According to r²SCAN, Li2GaAlGe2 [R3m] has a theoretical band-gap energy of 0.33 eV.